Computed values

Compound  Space group  Method  Remark  AlB2P2Sb–AlB2As2Sb mixing energy (P3m1 endmembers as reference) [meV atom⁻¹]
Al2B4AsP3Sb2  Cm  revTPSS  doubtful: it includes the strain energy of another functional's geometry  -24.54